Calculated properties

formula & symmetry & system & theory & remark & result \\
\hline
Mn$_4$BaO$_7$ & P6$_3$/m, #176 & - & SevenNet-0 (machine-learned potential) & not the ground state & lowest optical phonon at the zone centre (negative if imaginary) 38.40 cm⁻¹ \\
C$_{12}$H$_4$I$_4$O$_2$S$_4$ & P$\bar{1}$, #2 & - & optB88-vdW & doubtful: it includes the strain energy of another functional's geometry & energy of formation -0.01 eV per atom \\
SnHf$_2$Se$_3$Te$_3$ & P3m1, #156 & - & HSE06+D3(BJ) & doubtful: it includes the strain energy of another functional's geometry & energy of formation -0.93 eV per atom \\
Cu$_{14}$MnGe & P4/mmm, #123 & - & HSE06 & - & density of states within about 0.4 eV of the Fermi level 0.240 states/eV per atom; spin polarisation near the Fermi level 2.63 %; largest spin moment on one atom 4.400 μB \\
Sn$_6$CO$_2$ & P$\bar{3}$1m, #162 & - & HISS & - & density of states within about 0.2 eV of the Fermi level 0.283 states/eV per atom \\
Hf3Pd2Ni2P4 & Pm & - & MACE-MPA-0 (machine-learned potential) & - & bulk modulus 139 GPa \\
ordered Ba$_{1.5}$Sr$_{1.25}$Ca$_{0.25}$Mg & C2/m, #12 & +2% (010) biaxial strain, out-of-plane dimension fixed & PBEsol & - & density of states within about 0.4 eV of the Fermi level 1.306 states/eV per atom; mean in-plane stress, positive in tension 0.553 GPa \\
Ni$_2$Y$_2$CGe$_2$ & C2/m, #12 & pressurized to 8 GPa & PBEsol & - & volume 14.9 Å³ per atom \\